Computed values

Crystal	Space group	System	Method	Remark	Result
Zn2HgS2Te	No. 119	P = 6 GPa	GLLB-SC	-	hole mass (harmonic mean over directions) 0.233 m_e
intermetallic Rb2Au6SnPb	No. 160	-	DFT-PBEsol	-	calculated band gap 0.00 eV
PbMg5S4Se2	P3m1	-	DFT-PBEsol	-	formation energy -1.18 eV per atom
silver aluminum telluride (AgAlTe2)	No. 38	-	LAK	doubtful: it includes the strain energy of another functional's geometry	formation energy -0.30 eV per atom
magnesium cadmium tin oxide (Mg2CdSn3O6)	No. 8	-	DFT-r2SCAN	-	mean electron effective mass 0.29 electron masses
TaSn2SSe5	No. 156	under biaxial strain of -2.25% in the (0001) plane, other dimensions fixed	SCAN	-	density of states within about 0.2 eV of the Fermi level 0.241 states/eV per atom
Hg4ZnSe2Te3	R3m	-	SevenNet-0 (machine-learned potential)	-	elastic constant C44 8.49 GPa; Poisson's ratio (Hill average) 0.390; longitudinal speed of sound in a polycrystal 2.591 km/s; transverse speed of sound in a polycrystal 1.099 km/s; elastic Debye temperature 115.6 K
intermetallic RhNiZnGa	No. 216	+2.4% (110) biaxial strain	DFT-r2SCAN	-	density of states within about 0.2 eV of the Fermi level 0.452 states/eV per atom; mean Fermi velocity 4.876 10⁵ m/s; energy relative to the unstrained cell 10.91 meV/atom; mean in-plane stress, positive in tension 5.638 GPa
intermetallic TiCrIr6	No. 187	-	SevenNet-0 (machine-learned potential)	-	elastic constant C44 58.74 GPa; Poisson's ratio (Hill average) 0.393; longitudinal speed of sound in a polycrystal 4.519 km/s; transverse speed of sound in a polycrystal 1.901 km/s; elastic Debye temperature 263.9 K
calcium cobalt fluoride (CaCoF5)	No. 71	-	DFT-r2SCAN	-	density 3.165 g/cm³; mean distance to the nearest neighbour 1.935 Å; lattice constant a 3.851 Å; lattice constant b 6.508 Å; lattice constant c 8.124 Å; mean distance from the Co site to its 6 nearest neighbours 1.902 Å
scandium niobium oxide (ScNb2O6)	No. 14	-	PBEsol+DMFT	-	largest lasting moment of a d shell in the paramagnet 0.204 μB; largest instantaneous moment of a d shell 1.408 μB; mass enhancement of the quasiparticles 1.230
MgLa2SiO6	No. 148	-	TM	-	mean electron effective mass 0.72 electron masses
lanthanum vanadium selenide (LaVSe4)	No. 88	-	AM05	-	formation energy -1.01 eV per atom
TiVFeCo	F-43m	-	TASK	doubtful	net magnetic moment 0.26 μB per atom
palladium selenide (Pd3Se4)	No. 12	-1.5% axial strain in the [100] direction	WC	-	density of states within about 0.2 eV of the Fermi level 0.466 states/eV per atom
intermetallic CoPd4Ni2Fe	No. 99	-	DFT-PBEsol	-	density of states within about 0.2 eV of the Fermi level 1.230 states/eV per atom; spin polarisation near the Fermi level -71.72 %; largest spin moment on one atom 2.960 μB
HoSH	P-6m2	-	DFT-r2SCAN	-	density of states within about 0.2 eV of the Fermi level 1.733 states/eV per atom; mean Fermi velocity 0.410 10⁵ m/s; spin polarisation near the Fermi level -97.66 %; largest spin moment on one atom 3.849 μB
intermetallic Sc3CoCu2	No. 123	in the unit cell of Sc3CoAu2	TPSS	-	density of states within about 0.2 eV of the Fermi level 0.881 states/eV per atom; largest spin moment on one atom 0.000 μB
tetragonal scheelite BiVO4	I41/a	-	TASK	-	mean electron effective mass 1.19 electron masses
Mn2GeSe4	I-42m	-1.6% uniaxial strain along [001]	DFT-PBEsol	-	mean transverse strain 1.008 %
scandium tungsten oxide (Sc6WO12)	No. 148	under biaxial strain of +2.4% in the (0001) plane, other dimensions fixed	DFT-HSE06	-	calculated band gap 4.63 eV
intermetallic RuAl2	No. 139	-0.5% axial strain in the [001] direction	DFT-r2SCAN	-	energy relative to the unstrained cell 0.289 meV/atom; uniaxial stress, positive in tension -1.238 GPa
molybdenum vanadium rhenium sulfide (Mo2VReS8)	No. 44	+1.2% (010) biaxial strain	rev-vdW-DF2	-	hole mass (harmonic mean over directions) 0.817 m_e; energy relative to the unstrained cell 3.967 meV/atom; mean in-plane stress, positive in tension 3.115 GPa
Cu2CdSnSeTe3	No. 40	-	PET-OMat-S (machine-learned potential)	-	formation energy -0.25 eV per atom